ordered Ge2ZnO2Br1.5Cl0.5 (space group P1)
functional: rev-vdW-DF2
energy relative to the composition-weighted average of Ge2ZnO2Cl2 and Ge2ZnO2Br2 in their C2/m forms: 1.011 meV per atom